Computed values

| Compound | Symmetry | Case | Functional | Remark | Result |
|---|---|---|---|---|---|
| fcc In | - | - | DFT (PBE) | doubtful: the k-mesh, or the interpolation on it, may be too coarse | electronic density of states near the Fermi level (within about 0.2 eV) 0.441 states/eV per atom; mean Fermi velocity ⟨vF⟩ 14.40 10⁵ m/s |
| NbTe2 (niobium telluride) | - | two-dimensional structure | DFT (PBE) | - | electronic density of states near the Fermi level (within about 0.2 eV) 1.057 states/eV per atom |
| Hf2TiGeSi4 | Pm | +1.2% uniaxial strain along [010] | DFT (PBE) | - | electronic density of states near the Fermi level (within about 0.2 eV) 0.460 states/eV per atom; energy relative to the unstrained structure 1.143 meV per atom; σ (uniaxial, tension positive) 1.711 GPa |
| Sc2Bi2As3I3 | C2/m | - | WC | - | electronic density of states near the Fermi level (within about 0.2 eV) 0.175 states/eV per atom |
| SbTe | Fm-3m | started as R-3m | DFT-LDA | doubtful | electronic density of states near the Fermi level (within about 0.2 eV) 0.640 states/eV per atom |
| CoAgAl intermetallic | I4mm | +1.6% uniaxial deformation along [001], cell otherwise fixed | r2SCAN meta-GGA | doubtful | electronic density of states near the Fermi level (within about 0.2 eV) 0.458 states/eV per atom |
| α-Sn | Fd-3m | - | WC | - | electronic density of states near the Fermi level (within about 0.2 eV) 0.070 states/eV per atom |
| Ag5NiSn2 intermetallic | Pmm2 | - | revPBE | - | electronic density of states near the Fermi level (within about 0.2 eV) 0.363 states/eV per atom |
| IrO2 | - | sheet | DFT (PBE) | - | electronic density of states near the Fermi level (within about 0.2 eV) 0.829 states/eV per atom |
| VSi3C4 | P3m1 | lattice parameters set to NbSi3C4 values | rev-vdW-DF2 | - | electronic density of states near the Fermi level (within about 0.2 eV) 0.275 states/eV per atom; spin polarization near the Fermi level -20.29 %; largest local magnetic moment (spin contribution) 0.571 μB |
| PbFCl-type SmOCl | - | - | DFT (PBEsol) | - | electronic density of states near the Fermi level (within about 0.2 eV) 2.412 states/eV per atom; spin polarization near the Fermi level 100 %; largest local magnetic moment (spin contribution) 5.031 μB |
| Sn2P (tin phosphide) | I4_1/amd | - | RPBE | - | electronic density of states near the Fermi level (within about 0.2 eV) 0.371 states/eV per atom |
| Pb2NbRuO6 | P4/mmm | - | TPSS | - | electronic density of states near the Fermi level (within about 0.2 eV) 0.247 states/eV per atom; spin polarization near the Fermi level -67.29 %; largest local magnetic moment (spin contribution) 0.809 μB |
| NbTi3C4 | Pmmm | +2.4% biaxial strain in the (001) plane | AM05 | doubtful: the k-mesh, or the interpolation on it, may be too coarse | electronic density of states near the Fermi level (within about 0.2 eV) 0.257 states/eV per atom |
| TiTaSi2 (titanium tantalum silicide) | R-3m | - | DFT (PBE) | - | electronic density of states near the Fermi level (within about 0.2 eV) 0.623 states/eV per atom; mean Fermi velocity ⟨vF⟩ 3.943 10⁵ m/s |
| Th3Ge2 | P4/mbm | - | DFT (PBEsol) | - | electronic density of states near the Fermi level (within about 0.2 eV) 0.835 states/eV per atom |